First-principles data

Ca3NiCu (space group P21/m)
functional: r2SCAN
ωp: 2.30 eV
rms Fermi velocity ⟨v_F²⟩^(1/2): 2.91 ×10⁵ m/s
resistivity–mean free path product (ρλ): 31.0 ×10⁻¹⁶ Ω m²
lowest plasma frequency ωp: 2.24 eV
maximum plasma frequency: 2.35 eV
resistivity scaling figure of merit ρλ for the best axis: 26.0 ×10⁻¹⁶ Ω m²

YTaN2 (space group No. 194)
functional: r2SCAN
main component Vzz of the EFG tensor at Y: -4.72 ×10²¹ V/m²
asymmetry parameter of the electric field gradient at Y: 0.00
main component Vzz of the EFG tensor at Ta: 1.43 ×10²¹ V/m²
asymmetry parameter of the electric field gradient at Ta: 0.00
magnitude of e²qQ/h at the Ta site: 109 MHz
frequency of the uppermost Ta NQR line: 23.5 MHz